The (Mg_Si + F_i) complex in 4H-silicon carbide in P63mc, No. 186 (4H polytype, charge 0, spin 1/2, on the quasi-cubic site of Si, about Cs symmetry, nucleus: Si with 4 C at 1.85 to 1.90 Å, 1.85 Å from the atom with the most spin, mean of 2 alike) was studied in HSE06 hybrid DFT (remark: the isotropic part lacks core polarization), where its isotropic hyperfine constant a(²⁹Si) equals 28.7 MHz and its axial spin-dipolar term b of the ²⁹Si A-tensor (A∥ = a_iso + 2b) equals -0.49 MHz.

The (Au_Si + Na_i) complex in silicon (Si) (charge -1, spin 1/2, about C1 symmetry, nucleus: Si with 4 Si at 2.33 to 2.36 Å, 5.94 Å from the atom with the most spin) was studied in r2SCAN on HSE06 geometries (remark: the isotropic part lacks core polarization), where its isotropic hyperfine constant a(²⁹Si) equals -25.4 MHz and its axial spin-dipolar term b of the ²⁹Si A-tensor (A∥ = a_iso + 2b) equals -3.71 MHz.

The (Ge_Si + Ge_Si) complex in β-silicon nitride (charge -1, spin 1/2, about C1 symmetry, nucleus: Si with 4 N at 1.73 to 1.74 Å, 4.51 Å from the atom with the most spin) was studied in DD-PBE0 on HSE06 geometries (remark: this charge is never the stable one; the isotropic part lacks core polarization), where its isotropic hyperfine constant a(²⁹Si) equals -20.5 MHz and its axial spin-dipolar term b of the ²⁹Si A-tensor (A∥ = a_iso + 2b) equals -1.03 MHz.

The (P_Si + Y_Hf) complex in hafnon (hafnium silicate) (charge +1, spin 1/2, about Cs symmetry, nucleus: Si with 4 O at 1.59 to 1.69 Å, 1.69 Å from the atom with the most spin) was studied in HSE06 hybrid DFT (remark: the isotropic part lacks core polarization), where its isotropic hyperfine constant a(²⁹Si) equals 27.5 MHz and its axial spin-dipolar term b of the ²⁹Si A-tensor (A∥ = a_iso + 2b) equals 1.05 MHz.

Within PBEsol on HSE06 geometries, the (La_Zr + V_O) complex in zircon-type ZrSiO4 (charge +2, spin 1/2, about C1 symmetry, nucleus: Si with 4 O at 1.60 to 1.65 Å, 1.65 Å from the atom with the most spin) (remark: the defect's images may have set the spin's place; the isotropic part lacks core polarization) is found to have an isotropic hyperfine constant a(²⁹Si) of 19.6 MHz and an axial spin-dipolar term b of the ²⁹Si A-tensor (A∥ = a_iso + 2b) of -0.66 MHz.

An Au_Si center in zinc-blende Si0.5Ge0.5 in F-43m, No. 216 (an ordered alloy, charge +1, spin 1, about C1 symmetry, nucleus: Si with 4 Ge at 2.38 to 2.41 Å, 3.96 Å from the atom with the most spin, mean of 2 alike) was studied in DD-PBE0 on HSE06 geometries (remark: the ground state is unsure; the isotropic part lacks core polarization), where its isotropic hyperfine constant a(²⁹Si) equals -4.94 MHz and its axial spin-dipolar term b of the ²⁹Si A-tensor (A∥ = a_iso + 2b) equals -2.06 MHz.

Within PBEsol on HSE06 geometries, B on Si's site next to Zr on Si's site in alpha-quartz SiO2 in P3221 (charge 0, spin 1/2, about C1 symmetry, nucleus: Si with 4 O at 1.60 to 1.64 Å, 3.01 Å from the atom with the most spin) (remark: the isotropic part lacks core polarization) is found to have an isotropic hyperfine constant a(²⁹Si) of 10.0 MHz and an axial spin-dipolar term b of the ²⁹Si A-tensor (A∥ = a_iso + 2b) of -0.79 MHz.